Calculated properties

r2SCAN+rVV10 gives PbLa3Sb4Se4S8 (space group P1, triclinic) a volume of 25.6 Å³ per atom.
r2SCAN meta-GGA predicts that a (105) slab of Ca10As2S7 (space group C2/m, monoclinic) (remark: may be polar) has a surface energy of 0.59 J/m².
HSE06 hybrid DFT predicts that CsNi2SiO3(AsO4) (space group R-3) has a computed band gap of 4.61 eV.
r2SCAN meta-GGA predicts that CeBiHf6Si8O32 (space group I-4, tetragonal) has a density of 6.66 g/cm³.